Calculations on tricarbonyl(trimethylenemethane)ruthenium adsorbed on a full inhibitor layer of 1-hexene (bound by BuCHCH2 → C6H11* + ½ H2; 4.4 per nm²), less one molecule per cell, on clean Ru(0001) (surface cell area 1.57 nm²) with transition-state theory on optB88-vdW//r2SCAN+rVV10 (remark: not checked against measurements; it binds more strongly between the inhibitors; rates may be too high at low temperature; with estimated vibrations) yield a Arrhenius activation energy of molecular desorption (250 °C) of 1.01 eV, a log10 of the rate constant of molecular desorption in s⁻¹ (150 °C) of 5.5, a log10 of the rate constant of molecular desorption in s⁻¹ (250 °C) of 7.9 and a log10 of the rate constant of molecular desorption in s⁻¹ (350 °C) of 9.4.
Calculations on MoCl5 adsorbed on a full inhibitor layer of bis(dimethylamino)dimethylsilane (bound by SiMe2(NMe2)2 + H* → SiC4H12N* + C2H7N; 1.7 per nm²), less one molecule per cell, on a-HfO₂ with a surface OH coverage of 6.7 per nm² (surface cell area 1.19 nm²) with transition-state theory on optB88-vdW//r2SCAN+rVV10 (remark: not checked against measurements; its electronic state is in doubt; one patch of a glass that a learned potential made; with estimated vibrations) yield a Arrhenius activation energy of molecular desorption (400 °C) of 0.99 eV, a log10 of the rate constant of molecular desorption in s⁻¹ (250 °C) of 9.5, a log10 of the rate constant of molecular desorption in s⁻¹ (400 °C) of 11.7 and a log10 of the rate constant of molecular desorption in s⁻¹ (550 °C) of 13.0.
With transition-state theory on rev-vdW-DF2//r2SCAN+rVV10, we obtain for ZrCl4 adsorbed on a full inhibitor layer of aniline (bound by aniline → C6H6N* + ½ H2; 2.7 per nm²) on bare W(110) (1.48 nm² cell, gas at 10 Pa) (remark: not checked against measurements; with estimated vibrations) a log10 of the equilibrium fractional coverage by the intact molecule, ignoring reactions (250 °C) of -8.5.
Calculations on Si(NCO)4 adsorbed on a full inhibitor layer of (dimethylamino)trimethylsilane (bound by SiMe3(NMe2) + H* → SiC3H9* + C2H7N; 0.7 per nm²) on methylated amorphous SiO2 (a model of SiOCH), with 2.8 Si-CH3 and 1.4 OH per nm² (1.45 nm² cell) with transition-state theory on optB88-vdW//r2SCAN+rVV10 (remark: not checked against measurements; one patch of a glass that a learned potential made; the slab may have a lower form; with estimated vibrations) yield a Arrhenius activation energy of molecular desorption (250 °C) of 0.85 eV, a log10 of the rate constant of molecular desorption in s⁻¹ (150 °C) of 7.6, a log10 of the rate constant of molecular desorption in s⁻¹ (250 °C) of 9.5 and a log10 of the rate constant of molecular desorption in s⁻¹ (350 °C) of 10.9.
Calculations on the reaction [C2H5S]* + HfCl4 → Cl* + [C2H5S]HfCl3 at a full inhibitor layer of diethyl disulfide (bound by Et2S2 → 2 C2H5S*; 2.7 per nm²) on bare Cu(111) (1.48 nm² cell, gas at 10 Pa) with transition-state theory on r2SCAN+rVV10 (remark: not checked against measurements; from a constrained structure, not a true saddle; the products lie above the transition state; the top may be a constrained point on the way into the layer; with estimated vibrations) yield a Arrhenius activation energy of the reaction from the adsorbed state (250 °C) of 0.40 eV, a log10 of the prefactor of the reaction from the adsorbed state in s⁻¹ (250 °C) of 12.4, a log10 of the rate constant of the reaction from the adsorbed state in s⁻¹ (250 °C) of 8.5 and a log10 of the reaction probability per collision (250 °C) of -4.9.
With r2SCAN+rVV10, we obtain for the reaction RuO4 → RuO3* + O* at a full inhibitor layer of 1-hexyne (bound by BuCCH → C6H9* + ½ H2; 5.6 per nm²) on TiN (100), bare (surface cell area 1.78 nm²) (remark: not checked against measurements; a surface atom is drawn up, over an unknown barrier; other bonds change too; the inhibitors move aside, over an unknown barrier) a reaction energy (from the separated reactants to the adsorbed products) of -6.48 eV.
With transition-state theory on rev-vdW-DF2//r2SCAN+rVV10, we obtain for isopropoxodimethylaluminium adsorbed on a full inhibitor layer of (dimethylamino)trimethylsilane (bound by SiMe3(NMe2) + H* → SiC3H9* + C2H7N; 2.7 per nm²) on a-Al₂O₃ with a surface OH coverage of 7.2 per nm² (1.11 nm² periodic slab, gas held at 10 Pa) (remark: not checked against measurements; one patch of a glass that a learned potential made; the slab has a lower form; with estimated vibrations) a log10 of the equilibrium fractional coverage by the intact molecule, ignoring reactions (250 °C) of -7.8.
Calculations on the reaction HfCl4 → HfCl3* + Cl* at a full inhibitor layer of aniline (bound by aniline → C6H6N* + ½ H2; 3.9 per nm²), less one molecule per cell, on molybdenum (110) surface with an ordered (2×1) oxygen adlayer in three-fold hollows at half-monolayer coverage (1.82 nm² periodic slab, gas held at 10 Pa) with transition-state theory on r2SCAN+rVV10 (remark: not checked against measurements; from a constrained structure, not a true saddle; the product can fall back, so it assumes a further step that takes 1 s; the top may be a constrained point on the way into the layer; with estimated vibrations) yield a log10 of the net rate per site in s⁻¹, ignoring competing reactions (150 °C) of -0.2, a log10 of the net rate per site in s⁻¹, ignoring competing reactions (250 °C) of -2.4 and a log10 of the net rate per site in s⁻¹, ignoring competing reactions (350 °C) of -4.2.